Simulation summary

MgIn2Se2Te2 (space group C2, #5) by DFT-r2SCAN -> electron effective mass 0.19 m_e